Computed values

Q: What does HSE06 on r²SCAN+rVV10 geometries give for HfS<sub>2</sub>, P-3m1 phase, with 5.56% of S replaced by Br (1.7 × 10^21 cm^-3) (bulk layered crystal, periodic array of neutral dopants, at the undoped r2SCAN+rVV10 lattice, no spin-orbit coupling) (remark: not checked against measurements)?
A: The ΔE<sub>V</sub> on doping (host-core aligned) is -0.137 eV, the VBM spectral weight is 92 %, the Br-projected weight of the valence-band edge is 2.4 %, the shift of the conduction band minimum on doping, referenced to the host atomic cores is -0.070 eV, the Bloch spectral weight of the CB edge is 96 % and the projection of the CBM state onto Br is 0.3 %.

Q: What does r²SCAN+rVV10//rev-vdW-DF2 give for the SiI<sub>3</sub>-elimination step cyclo[C(CH<sub>3</sub>)(SiI<sub>3</sub>)CHCHCHCH]* → (MeCp)* + SiI<sub>3</sub>* on an Si-terminated ZrSi<sub>2</sub>(021) slab (cell axes ordered c < a < b) (remark: not checked against measurements)?
A: The Δ<sub>r</sub>E for separately adsorbed species is -1.27 eV.